| compound | theory | remark | result |
|---|---|---|---|
| HfSe₃(001) (P2₁/m)/MgGeN₂(010) (Pna2₁) interface | r²SCAN+rVV10 | - | W_sep 0.39 J m⁻²; d_min (film–substrate) 2.90 Å; interface dipole potential step ΔV -0.29 eV |
| InSbS₃(001) (Pnma)/Tm₂O₂S(011̄1) (P3̄m1) interface | r²SCAN+rVV10 | - | W_sep 0.39 J m⁻²; d_min (film–substrate) 2.18 Å; interface dipole potential step ΔV 0.47 eV |
| YGe(010) (Cmcm)/SrTl(110) (Pm3̄m) interface | r²SCAN+rVV10 | - | W_sep 1.39 J m⁻²; d_min (film–substrate) 2.71 Å; Φ(YGe) − Φ(SrTl) 1.22 eV |
| TaTe₂(201̄) (C2/m)/Cu₂WS₄(001) (I4̄2m) interface | r²SCAN+rVV10 | this method failed a lab check: work of separation | W_sep 0.26 J m⁻² |
| Rh(111)/Sc₂O₃(110) stack | r²SCAN+rVV10 | this method failed a lab check: a work of adhesion's change between two substrates | W_sep 1.57 J m⁻²; work of adhesion (lesser of the work of separation and twice the metal surface energy) 1.57 J m⁻²; θc 114 degrees |
| LiAlGe(110) (F4̄3m)/MgF₂(110) (P4₂/mnm) interface | r²SCAN+rVV10 | - | W_sep 0.51 J m⁻²; d_min (film–substrate) 1.81 Å; interface dipole potential step ΔV -0.06 eV |
| K(110)/Ti₂N(111) stack | r²SCAN+rVV10 | - | W_sep 0.77 J m⁻²; work of adhesion (lesser of the work of separation and twice the metal surface energy) 0.26 J m⁻²; θc 0 degrees; interfacial distance 2.91 Å |
| HfN(100) (Fm3̄m)/HgCdTe₂(001) (P4̄m2) [zincblende (100)] interface | r²SCAN+rVV10 | this method failed a lab check: work of separation | W_sep 1.35 J m⁻² |
| IrO₂(110) (P4₂/mnm)/Bi₂Te₃(0001) (R3̄m) interface | r²SCAN+rVV10 | this method failed a lab check: work of separation | W_sep 0.78 J m⁻² |
| GeSe(100) (Pnma)/Cu₂ZnSiS₄(010) (Pmn2₁) interface | r²SCAN+rVV10 | - | W_sep 0.34 J m⁻²; d_min (film–substrate) 2.44 Å; interface dipole potential step ΔV -0.31 eV |
| Fm-3m HfC(100) on Fm-3m Cu(100) | r²SCAN+rVV10 | - | W_sep 2.34 J m⁻²; d_min (film–substrate) 2.02 Å; Φ(HfC) − Φ(Cu) -0.71 eV |
| MoGe₂(001) (Pnma)/Cu₂CdGeS₄(110) (Pmn2₁) interface | r²SCAN+rVV10 | this method failed a lab check: work of separation | W_sep 1.35 J m⁻² |